r2SCAN with HSE06 band edges gives a F dopant on an O site (FO) in dolomite (CaMg(CO3)2) a (+1/0) charge transition level above the VBM of 3.84 eV, a (+1/0) charge transition level below the CBM of 3.37 eV, a (0/−1) charge transition level above the VBM of 4.33 eV and a (0/−1) charge transition level below the CBM of 2.88 eV. r2SCAN meta-GGA predicts that Sm2Co7B3 (10-10) (P6/mmm) (Sm4Co4 termination above CoB3) has a work function Φ of 3.51 eV. HSE06 hybrid DFT gives La3CoGaS7 (11-20) (P63) (a half-occupied layer of S termination above a half-occupied layer of Co2Ga2S2, a half-occupied layer of S, La, 2 S, S, LaS, La, La, LaS, S, 2 S, La and 2 S, from the bulk band edges) an ionization potential (IP) of 6.23 eV. r2SCAN meta-GGA gives Mn3Co4Al (101) (I4/mmm) (a half-occupied layer of Co termination above Mn, Co and Mn) a work function Φ of 4.11 eV.